First-principles data

Be$_3$MgPo$_4$ (P$\bar{4}$3m) by r2SCAN => directionally averaged hole effective mass (harmonic mean) 0.224 mₑ, Voigt–Reuss–Hill shear modulus 23.43 GPa, Hill-averaged Young's modulus 59.82 GPa, alloy formation enthalpy from the F$\bar{4}$3m parent compounds BePo and MgPo 59.76 meV per atom, Voigt-Reuss-Hill Poisson ratio ν$_{VRH}$ 0.277, longitudinal wave velocity of the polycrystalline aggregate 3.403 km s⁻¹
Mg3S2Se (Immm), (100) surface, 9.3 Å film by HSE12s (remark: doubtful: it includes the strain energy of another functional's geometry) => γ$_{surf}$ 0.9 J/m^2
TlScK$_2$I$_6$ (R3) by r2SCAN => calculated max. energy gap near E$_F$ 2.526 eV, calculated gap between the highest occupied and lowest unoccupied levels 2.526 eV
NiRhSi$_2$Ge$_2$ (Cm) by r2SCAN => calculated band gap 0.0 eV
Sc2Pd3Sn2 (R3m), (11-20) surface, 4.5 Å film by r²SCAN+SOC (remark: doubtful: it includes the strain energy of another functional's geometry) => γ$_{surf}$ 1.2 J/m^2
ZnCd$_3$Se$_3$Te (Cm), (010) facet, 6.4 Å film by r2SCAN => calculated lowest direct bandgap 2.197 eV
MnSnAgTe$_3$ (P2$_1$/m), (010) facet, 8.1 Å film by PBEsol => γ$_{surf}$ 0.4 J/m^2
W$_3$VTa$_2$ (P4/mmm) by r²SCAN+SOC => volume 16 Å³/atom
γ-Sn$_3$N$_4$ by LDA => volume 13 Å³/atom
NaO (P63/mmc), neutral He interstitial, 32-atom cell, O-rich by PBEsol => defect formation enthalpy ΔH$_f$ 0.7 eV
CoPt3 (Pm-3m), (111) surface, 11.1 Å film by HSE06 => calculated band gap 0.0 eV
CeLi$_2$N$_2$ (P$\bar{3}$m1), (10$\bar{1}$1) facet, 10.7 Å film by N12 => E$_{vac}$ − E$_{CBM}$ 1.9 eV